compound & symmetry & method & result \\
\hline
Mg3Y3PtSi2 & P-62m & PET-OMat-S (machine-learned potential) & energy of formation -0.77 eV/atom \\
Sc$_{6}$IrSe$_{2}$ & No. 189 & rVV10 & density of states within about 0.4 eV of the Fermi level 1.054 states/eV per atom \\